Calculated properties

Q: What does HSE06 give for near-interfacial V_In defect with one H atom added, a-HfO₂ on a-In₂O₃ (3.0 Å into the amorphous In2O3 from interface 1) (remark: one site in one model; includes a wider rearrangement of the stack; its depth differs with its charge; not checked against measurements)?
A: The binding energy of H relative to a free H atom (positive if bound), charge state +1 before and after binding is 3.96 eV.

Task: estimate the HISS result for an N dangling bond (backed by two Si) with Se in place of the N near the interface of Si4O5N2 on Si(001) (3.7 Å into the amorphous Si4O5N2 from interface 2) (remark: one site in one model; not checked against measurements).
Answer: passivation reaction energy (negative if exothermic) exchanging atoms with trigonal Se and N2 molecules (Fermi level at mid-gap of Si) -0.83 eV

Task: estimate the r2SCAN+rVV10 on r2SCAN geometries result for the recoil ejection of Cl from the surface of pristine Mo(100) after an uptake of 10.1 Cl atoms nm⁻² (kick along the outward normal to the Cl atom, which has 2 Cl-Mo bonds to the surface and is outermost, 0.79 nm² cell at 0 K) (remark: the same calculation in r2SCAN missed its lab check on differences between elements' cohesive energies).
Answer: unrelaxed removal energy of neutral Cl (all atoms fixed) 4.10 eV

Q: What does r²SCAN give for an O atom (bonded to 2 In and 1 Ga at 1.84 to 2.21 Å) in amorphous phase of In-Ga-Zn-O with 2:3:1 cation stoichiometry (defect-free, quenched sample 6) (remark: such values missed their lab check; a learned potential made the glass)?
A: The ¹⁷O quadrupolar coupling constant C_Q is 5.59 MHz and the electric field gradient asymmetry parameter is 0.58.